Simulation summary

GaAl2Sb3 [P3m1], P3m1 order with 17% unlike pairs by MS-B86bl -> calculated minimum vertical band gap 0.484 eV
Cl5 La2 Na2 Sb1 [I4/mmm, #139] by GW (G₀W₀@r²SCAN) -> calculated minimum vertical band gap 0.648 eV
Hf2 S4 Se2 Sn1 [P3m1, #156], -0.75% (0001) biaxial strain by HSE06+D3(BJ) -> calculated minimum vertical band gap 2.047 eV, median ħω of optical transitions 5.691 eV
Al1 As1 Cs1 H1 [P3m1, #156], +1.6% (0001) biaxial strain by HSE06 -> calculated minimum vertical band gap 2.503 eV, directional harmonic mean hole mass ⟨1/m$_{h}$*⟩⁻¹ 1.105 m0, energy difference ΔE with respect to the unstrained lattice 3.520 meV/atom, mean in-plane stress (negative in compression) 1.392 GPa